Calculated properties

CaMgF<sub>4</sub> (C2/c), point defect V<sub>Ca</sub><sup>0</sup>, 24 atoms/cell by HSE06 hybrid DFT -> calculated widest DOS gap near the Fermi level E<sub>F</sub> 6.228 eV, calculated HOMO-LUMO gap 0.129 eV, net spin magnetic moment per cell 2 Bohr magnetons, maximum spin magnetic moment on a single atom 0.495 Bohr magnetons
ZrRhCuSi2 (I-4m2), (100) surface, 7.5 Å film by HISS -> work function 4.48 eV
Hf<sub>2</sub>NbC<sub>3</sub> (P-3m1), (10-10)-oriented surface, 11.1 Å thick layer by HSE06 hybrid DFT (remark: doubtful: it includes the strain energy of another functional's geometry) -> E<sub>surf</sub> 3.77 J m-2
Ca<sub>3</sub>ScAu<sub>4</sub> (P4/mmm), point defect Ag<sub>Au</sub> (14-fold site), substitution level 1/16 by r2SCAN meta-GGA -> DOS within ~0.4 eV of E<sub>F</sub> 0.575 states/eV per atom
perovskite SrIrO<sub>3</sub>, (1 0 0)-oriented surface, 8.4 Å thick layer by r2SCAN meta-GGA -> average nearest-neighbour interatomic distance 2.051 Å, height difference between the highest and lowest nuclei in the film 8.150 Å, shortest nearest-neighbor distance 1.828 Å
Ag<sub>3</sub>Al<sub>7</sub>, slab cut parallel to the (110) plane, parent-cubic {551} orientation, with a thickness of about 12 Å by HSE06 hybrid DFT -> work function 4.04 eV
Sc<sub>2</sub>Se (P-3m1), point defect V<sub>Sc</sub><sup>0</sup>, 27 atoms/cell by r2SCAN meta-GGA -> mean outward displacement of first-shell atoms from the defect site -0.135 Å, maximum change in position of a host atom 0.214 Å
ZrTaNb<sub>4</sub>N<sub>6</sub> (P3m1), point defect Sb<sub>Nb</sub> (site 4 of 4), substitution level 1/16 by r2SCAN meta-GGA -> DOS within ~0.4 eV of E<sub>F</sub> 0.272 states/eV per atom